[r2SCAN] RhIn3 (space group P42/mnm), +2.25% biaxial strain in the (110) plane: strain normal to the (110) plane = -1.591 %
[HSE06] tetragonal RuIn3 (space group P42/mnm), (110) biaxial strain, ε = +1.5%: strain normal to the (110) plane = -0.933 %
[PBEsol] Mn2Co5Pt (space group P4mm), +3% biaxial strain in the (110) plane: strain normal to the (110) plane = -2.785 %
[r2SCAN] tetragonal indium bismuthide (InBi) (space group P4/nmm), (110) biaxial strain, ε = +2.4%: strain normal to the (110) plane = -1.972 %
[HSE06] CuAuInAlTe4 (space group I-4), +1.6% biaxial strain in the (110) plane: strain normal to the (110) plane = -1.162 %
[PBEsol] tetragonal Mn2Mo3Pt2Ni3 (space group P4/mmm), (110) biaxial strain, ε = -1%: strain normal to the (110) plane = 1.140 %
[HSE06] tetragonal tungsten bronze K3Li2Nb5O15 (space group P4/mbm), (110) biaxial strain, ε = +3%: strain normal to the (110) plane = -1.512 %
[r2SCAN] tetragonal Ir8Ni (space group I4/mmm), (110) biaxial strain, ε = -1%: strain normal to the (110) plane = 0.892 %
[r2SCAN] TiTaNiCu2 (space group P4/nmm), -3.6% biaxial strain in the (110) plane: strain normal to the (110) plane = 3.319 %
[r2SCAN] tetragonal Sc5In4Ge (space group P4/mmm), (110) biaxial strain, ε = +1.5%: strain normal to the (110) plane = -1.287 %
[r2SCAN] tetragonal Ti2Fe (space group I4/mmm), (110) biaxial strain, ε = +0.5%: strain normal to the (110) plane = -0.501 %
[HSE06] tetragonal tungsten trioxide (WO3) (space group P-421m), (110) biaxial strain, ε = +0.5%: strain normal to the (110) plane = -0.435 %